Simulation summary

HfSiO4 in I41/amd, Zr on Si's site; DD-RSH-CAM (remark: this charge state isn't settled); r_min(Zr–O), charge state q = +4: 1.89 angstrom; displacement of Zr from the lattice site in charge state +4: 1.75 angstrom; r_min(Zr–O), charge state q = +3: 1.89 angstrom; displacement of Zr from the lattice site in charge state +3: 1.38 angstrom; r_min(Zr–O), charge state q = 0: 1.88 angstrom; displacement of Zr from the lattice site in charge state 0: 0.00 angstrom
hydrogen-passivated germanium (001) surface with 2×1 periodicity, reaction Si3H8(g) + H* → Si2H5* + SiH4(g) (exchange with a surface group; the molecule's Si atom gives one of its own H atoms to the leaving group, and takes the surface's) at a surface Ge atom, surface cell area 2.56 nm²; r2SCAN+rVV10; d(Si–Ge) at the TS (bond formed): 3.53 angstrom; distance between Si and H at the transition state, the shorter of two bonds the reaction forms: 1.62 angstrom; distance between Si and H at the transition state, the longer of two bonds the reaction forms: 2.07 angstrom; R(Si-Si) in the transition-state geometry, bond broken: 2.82 angstrom; TS bond length of the Si–H bond that is cleaved: 1.67 angstrom; TS bond length of the Ge–H bond that is cleaved: 1.57 angstrom
IrSi in No. 62, solute Ag atoms, rich limits from the elemental reference phases or the onset of spontaneous vacancy formation, neglecting secondary compound phases; RPBE on r2SCAN geometries (remark: not checked against measurements); equilibrium activation energy for diffusion by the interstitial mechanism, relative to its most stable site (Ir-rich limit): 2.80 eV; equilibrium activation energy for diffusion by the interstitial mechanism, relative to its most stable site (Si-rich limit): 4.12 eV
reaction Mo((CH3)3CN)2(N(CH3)2)2* → Mo(CH3C(CH2)(CH3)N)((CH3)3CN)(N(CH3)2)2* + H* on Si-terminated tetragonal MoSi2(112) precovered with 1.8 (CH3)3CN per nm², 1.65 nm² surface supercell; harmonic transition-state theory on r2SCAN+rVV10//rev-vdW-DF2 (remark: the same calculation in rev-vdW-DF2 missed its lab check on clean surfaces' barriers; the surface itself rearranges; may be too fast, as any rise to the separated fragments isn't counted); log₁₀ of the forward rate constant k_f (s⁻¹) at 200 °C: -7.8; log₁₀ of the forward rate constant k_f (s⁻¹) at 300 °C: -4.1; log₁₀ of the forward rate constant k_f (s⁻¹) at 400 °C: -1.5; log10 of the reactive sticking coefficient at 300 °C, neglecting site blocking by the layer: -12.3
Mo atom dissolved interstitially in amorphous SrTiO3, charge state +1, E_F at midgap, averaged over the lowest-energy site of each cell; DD-PBE0 on r2SCAN geometries (remark: not checked against measurements; a learned potential made the glass); solution energy relative to an isolated Mo atom: -3.62 eV
non-crystalline HfO2 carrying 6.7 OH per nm² of surface, F atom (bonded to Ta, and to Hf of the surface; F-Ta 2.11 Å, F-surface Hf 2.18 Å) of intact adsorbed TaF5, adsorbed at an areal density of 0.84/nm²; r2SCAN ΔSCF on r2SCAN+rVV10 geometries (remark: not checked against measurements; one small patch, and a learned potential made the glass); F 1s core-level shift vs. the mean of the 5 F atoms bonded to Ta in gas-phase TaF5: -3.33 eV; ΔE_IS(F 1s) relative to F bonded to Ta in gaseous TaF5, averaged over 5 such F atoms: -1.99 eV; core-hole screening (final-state) term of the F 1s shift relative to F bonded to Ta in gaseous TaF5, a 5-atom average: -1.34 eV
unmodified iridium (111), ordered monolayer of the phosphonic acid C7H9O3P (R-PO(OH)2 → RPO3H* + ½ H2, R = benzyl), 4.49 molecules/nm², 2 per cell; BEEF-vdW on rev-vdW-DF2 geometries (remark: not checked against measurements; a thicker slab probably binds a little more strongly); grafting energy per molecule from the vapour onto the ungrafted surface (favourable when negative): -0.68 eV
MgO in Fm-3m, Zr on Mg's site, charge 0, spin 1, about D4h symmetry, nucleus: O with 6 Mg at 2.08 to 2.12 Å, 4.73 Å from the atom with the most spin, mean of 8 alike; r2SCAN on HSE06 geometries (remark: in a test radical the isotropic part was over 25% off the all-electron value); isotropic ¹⁷O hyperfine constant A_iso: -0.61 MHz; ¹⁷O dipolar hyperfine coupling T (A∥ = a_iso + 2T): -0.14 MHz